Calculated properties

CaAl2Si2 (P-3m1) | PBEsol | bulk modulus 65 GPa
Cd4Te3S (Cm) | PET-OMAD-S (machine-learned potential) | bulk modulus 43 GPa
chalcopyrite-type LiPN2, P = 15 GPa | PET-OMat-S (machine-learned potential) | mean lattice thermal conductivity at 300 K 68.65 W/(m K) | lattice thermal conductivity across the c axis at 300 K 65.64 W/(m K) | lattice thermal conductivity along the c axis at 300 K 74.67 W/(m K) | mean lattice thermal conductivity at 300 K with a single isotope of each element 72.23 W/(m K)
TiVB2 (P4/mmm), on the lattice of TiVC2 | PBEsol | resistivity times mean free path, ρλ (in the basal plane) 8.018 10⁻¹⁶ Ω m² | resistivity times mean free path, ρλ (along c) 7.791 10⁻¹⁶ Ω m²